Simulation summary

When Ta8Nb5 (P-1, No. 2) is calculated with hybrid DFT (HSE06), the calculated band gap is 0.0 eV.
When a TaNiGe(100) slab (Pnma, No. 62) (12.4 Å film) is calculated with DFT (LDA), the calculated band gap is 0.0 eV.
When an Y2RhNiAl(100) slab (Imm2, No. 44) (4.1 Å film) is calculated with hybrid DFT (HSE06), the calculated band gap is 0.0 eV.
When the (10-10) surface of Sc2GeS (R-3m) (5.4 Å film) is calculated with DFT-PBEsol, the calculated band gap is 0.0 eV.
When a La2PdGa10(101) slab (I4/mmm, No. 139) (12.9 Å film) is calculated with DFT (r2SCAN), the calculated band gap is 0.0 eV.
When a (11-20) film of KIrS2 (about 11 Å thick (on the ordered crystal's own axes), with Rb for the outermost K) is calculated with DFT (r2SCAN), the calculated band gap is 0.6 eV.
We ran hybrid DFT (HSE06) on a zeta-V4C3(11-20) slab (5.8 Å film) and found that its calculated band gap is 0.0 eV.
When a RhSn4(110) slab (I4_1/acd, No. 142) (6.6 Å film) is calculated with HSE03, the calculated band gap is 0.0 eV.
When an YHOSe(010) slab (P2_1/m, No. 11) (17.8 Å film) is calculated with TASK, the calculated band gap is 3.7 eV.
We ran HSEsol on K2HgCl4 (C2/m, No. 12) and found that its calculated band gap is 3.7 eV.
We ran hybrid DFT (HSE06) on a VWGe4(110) slab (P4/mmm, No. 123) (6.9 Å film) and found that its calculated band gap is 0.0 eV.
We ran DFT-PBEsol on the (101) surface of Sr5Mg4Zn (P4/mmm) (8.0 Å film) and found that its calculated band gap is 0.0 eV.
When a Pt2CuIn(100) slab (I4/mmm, No. 139) (8.1 Å film) is calculated with hybrid DFT (HSE06), the calculated band gap is 0.0 eV.
When the (110) surface of ScHfIrPd (F-43m) (11.5 Å film) is calculated with HISS+SOC, the calculated band gap is 0.0 eV.
We ran DFT-PBEsol on a TiCoNi4Al4(010) slab (Cm, No. 8) (4.1 Å film) and found that its calculated band gap is 0.0 eV.
We ran hybrid DFT (HSE06) on RbSeO4F (P-1) and found that its calculated band gap is 5.3 eV.
When a (100) slab of Zr3Ta2C5 (about 14 Å thick ({211} on the underlying cubic axes), with Al for the outermost Ta) is calculated with HISS, the calculated band gap is 0.0 eV.
We ran hybrid DFT (HSE06) on a L-Mg2NF(110) slab (5.9 Å film) and found that its calculated band gap is 1.9 eV.
We ran HISS on a (10-10) slab of MgZrAl (about 14 Å thick (on the ordered crystal's own axes), with Ga for the outermost Al) and found that its calculated band gap is 0.0 eV.
We ran OFR2 on a Pd3Cu2In(010) slab (Cmmm, No. 65) (18.5 Å film) and found that its calculated band gap is 0.0 eV.
When SrW2S6 (C2/m, No. 12) is calculated with DFT-PBEsol, the calculated band gap is 0.6 eV.
We ran DFT (LDA) on a Rb4Hg2O(010) slab (C2/m, No. 12) (10.6 Å film) and found that its calculated band gap is 0.0 eV.
We ran vdW-DF-cx on AlGaSiO5 (Cmc2_1, No. 36) and found that its calculated band gap is 4.3 eV.
We ran hybrid DFT (HSE06) on ZrCr6Ge6 (P6/mmm, No. 191) and found that its calculated band gap is 0.0 eV.
We ran optPBE-vdW on the (11-20) surface of RuTlF6 (R-3m) (7.7 Å film) and found that its calculated band gap is 1.0 eV.
We ran hybrid DFT (HSE06) on a ThCd2(11-20) slab (P6/mmm, No. 191) (10.0 Å film) and found that its calculated band gap is 0.0 eV.
When a (010) slab of NbPd2 (about 10 Å thick, with Ag for the outermost Pd) is calculated with HSE12, the calculated band gap is 0.0 eV.
When Nb2Cr3Mo (R-3m) is calculated with HSE12s, the calculated band gap is 0.0 eV.
When the (001) surface of LaAu6 (C2/c) (8.9 Å film) is calculated with r²SCAN+SOC, the calculated band gap is 0.0 eV.
When the (010) surface of La2FeCoCGe2 (Cm) (8.0 Å film) is calculated with hybrid DFT (HSE06), the calculated band gap is 0.0 eV.
We ran DFT (r2SCAN) on Mg8Si3Ge (Pm-3m) and found that its calculated band gap is 0.3 eV.
When ordered Hf0.75Ti0.25S0.5Se1.5 (C2/m, No. 12) is calculated with HSE06+D3, the calculated band gap is 0.9 eV.